formula, space group, theory, remark, ΔHf [eV/atom]
tetragonal Pt2SeS, "P42, tetragonal", DFT (PBEsol), -, -0.33
monoclinic AgAuO3, "Cc, monoclinic", DFT-LDA, doubtful: it includes the strain energy of another functional's geometry, -0.25
rhombohedral Sc4PtCu2Ga, "R-3m, rhombohedral", r2SCAN+SOC, doubtful: it includes the strain energy of another functional's geometry, -0.69
tetragonal In2AlPAs2, "I-4m2, tetragonal", TPSS, doubtful: it includes the strain energy of another functional's geometry, -0.28
tetragonal ScTiCu4Al2, "I41/amd, tetragonal", r2SCAN meta-GGA, -, -0.41
InGa2Al2Sb5, Cm, HSE06 hybrid DFT, -, -0.25
monoclinic La4Pd4Zn3Sn, "Pm, monoclinic", HSE06 hybrid DFT, -, -0.87
monoclinic CrSeI, "P21/m, monoclinic", r2SCAN+rVV10, -, -0.86
orthorhombic LiCd2GaSe2S2, "Fmm2, orthorhombic", r2SCAN-L, -, -0.91
In8AlGaP6Sb4, C2, r2SCAN meta-GGA, -, -0.29
HfPdZn2, F-43m, SevenNet-0 (machine-learned potential), -, -0.43
orthorhombic ZrNb3Ta2Au4, "Amm2, orthorhombic", r2SCAN meta-GGA, -, -0.23
Li2Mg2BiAs, P-4m2, r2SCAN+D3(BJ), doubtful: it includes the strain energy of another functional's geometry, -0.69
orthorhombic Ni4GeSi, "Pmn21, orthorhombic", DFT-LDA, doubtful: it includes the strain energy of another functional's geometry, -0.46
orthorhombic Sr3Sn2O7, "Cmcm, orthorhombic", MS0, doubtful: it includes the strain energy of another functional's geometry, -2.52
tetragonal Cs2HgF4, "I4/mmm, tetragonal", r2SCAN-L, doubtful: it includes the strain energy of another functional's geometry, -2.32